First-principles data

Within LAK, Pb2ZrSnO6 [I4mm] (on the lattice of Pb2ZrTiO6) is found to have an electron band mass of 0.34 m₀. Within SevenNet-l3i5 (machine-learned potential), Ni3Os [I4/mmm] is found to have a G_VRH of 102.1 GPa, a Hill-averaged Young's modulus of 277.9 GPa, a C11 of 398.6 GPa, a C12 of 313.6 GPa, a C13 of 280.7 GPa and a C33 of 433.1 GPa. Within rSCAN, PtPdGe [Pm] is found to have a DOS within ~0.2 eV of EF of 0.224 states/eV per atom. SnHfSi₂O₈ [I4̄m2] was studied in DFT (PBE) (remark: without LO-TO splitting), where its highest-frequency Γ mode without LO–TO splitting equals 969 1/cm. Mg₃PbS₄ [R3m] (under 4.5 GPa) was studied in DFT (PBEsol), where its atomic volume equals 23.2 Å3/atom. Within DFT (PBE), Zn₃Cd₂MnO₆ [P3m1] is found to have a DOS within ~0.4 eV of EF of 0.084 states/eV per atom, a spin polarisation near the Fermi level of 63.89 % and a largest local magnetic moment (spin contribution) of 4.287 Bohr magnetons. When Li2O (Fm-3m) is measured, a = 4.628 Å (antifluorite) and the density is 2.01 g/cm³ (288 to 293 K). alpha-lithium oxide was studied in DFT (PBEsol), where its lattice parameter along the a axis equals 4.586 Å, its density ρ equals 2.058 g cm⁻³, its average nearest-neighbor distance equals 1.986 Å, its shortest O–neighbor distance in the first coordination shell equals 1.986 Å and its d_max from O to its first coordination shell equals 1.986 Å. MgCdZn2Te4 [Pm] (-2.25% biaxial strain in the (001) plane) was studied in PET-OMAD-S+D3(BJ) (machine-learned potential), where its atomic volume equals 28.9 Å3/atom.